Simulation summary

Cs2Pb2STe2 (C2/m); r²SCAN; electron effective mass: 0.64 m_0
C2H8N2 (P2_1/c, monoclinic), at a pressure of 4 GPa; HSE06+D3; electron effective mass: 0.58 m_0
SnHBr3 (P6_3, hexagonal); DFT-LDA; electron effective mass: 1.02 m_0
γ-TeO2 (P212121), +4.5% shear strain between [010] and [100]; GGA-PBEsol; electron effective mass: 0.58 m_0
delafossite cuprous aluminate (R-3m, rhombohedral), -2% strain applied along the [0001] axis; HSE; electron effective mass: 0.72 m_0
rhombohedral selenium (R-3, rhombohedral), at a pressure of 4.5 GPa; r²SCAN+D3(BJ) (remark: doubtful); electron effective mass: 0.32 m_0
scandium niobate (Cmmm, orthorhombic); HLE16; electron effective mass: 0.95 m_0
Zn2Cd3MgSe6 (P3m1, trigonal); HSE; electron effective mass: 0.14 m_0
Al3In3P2As4 (P3m1, trigonal), (0001) biaxial strain, ε = -1.5%; PBEsol+D3(BJ) (remark: doubtful); electron effective mass: 0.07 m_0
PdSrCl6 (R-3m, rhombohedral); GLLB-SC (remark: doubtful); electron effective mass: 0.35 m_0
NbTl2SCl5 (I4mm, tetragonal); GGA-PBEsol; electron effective mass: 1.25 m_0
ScCdSbS (R3m, rhombohedral); WC (remark: doubtful: the gap is so narrow that the bands may be inverted); electron effective mass: 0.21 m_0
Ba2ZrS2Te2 (I4/mmm); LAK; electron effective mass: 0.32 m_0
RbBrCl2 (R-3m), +2% biaxial strain in the (0001) plane; r²SCAN; electron effective mass: 1.14 m_0
Mg4Ge3Se5Te2 (R3m, rhombohedral); GGA-PBEsol; electron effective mass: 0.23 m_0
Mo3Se2S2Te2 (Cm, monoclinic), at a pressure of 3 GPa; r²SCAN+SOC (remark: doubtful); electron effective mass: 0.61 m_0
C2F3N (Cmc2_1, orthorhombic), at a pressure of 3 GPa; r²SCAN+D4; electron effective mass: 1.98 m_0
greenockite (cadmium sulphide), -0.5% strain applied along the [1-100] axis; GGA-PBEsol; electron effective mass: 0.12 m_0; vs observed: unstrained CdS (wurtzite, P63mc): electron mass = 0.208 m_e
Zn2PdK2Cl8 (C2/m, monoclinic); r²SCAN (remark: doubtful: it relaxed to a cell whose proportions differ from the given one's by over 8%); electron effective mass: 2.78 m_0
LuY2La3O9 (P3m1, trigonal), -2.25% biaxial strain parallel to (10-10), zero out-of-plane strain; r²SCAN; electron effective mass: 1.99 m_0
SnZn2SeTe2 (P3m1); r²SCAN; electron effective mass: 0.46 m_0
AlKSiO4 (I-4, tetragonal), (001) biaxial strain, ε = -0.5%; mBEEF; electron effective mass: 0.54 m_0
La2Cs2TeSe3 (P3m1, trigonal); GGA-PBEsol; electron effective mass: 0.56 m_0
Pb3Cd2S3Se2 (Imm2, orthorhombic), lattice parameters set to Cd2Hg3S3Se2 values; GGA-PBEsol; electron effective mass: 0.50 m_0